Computed values

BeTiB$_2$ (Cmcm) was studied in r2SCAN, where its magnetic moment equals 0.00 μB/atom.
Cu$_2$LiPS$_4$ (I$\bar{4}$2m) was studied in r2SCAN, where its magnetic moment equals 0.00 μB/atom.
zinc-blende HgSe (F-43m) was studied in r2SCAN+rVV10, where its magnetic moment equals 0.00 μB/atom.
NbTaO$_5$ (P$\bar{6}$m2) was studied in PBE, where its magnetic moment equals 0.00 μB/atom.
Within r2SCAN, Rb$_4$O$_6$ (Fdd2) is found to have a magnetic moment of 0.00 μB/atom.
Within r2SCAN, Pt$_5$MoSi (P4/mmm) is found to have a magnetic moment of 0.24 μB/atom.
Ag$_3$Pr$_2$CsTe$_5$ (Cmcm) was studied in r2SCAN+rVV10 (remark: 4f moments left out), where its magnetic moment equals 0.00 μB/atom.
ThLa$_2$O$_5$ (R$\bar{3}$m) was studied in HSE06, where its magnetic moment equals 0.00 μB/atom.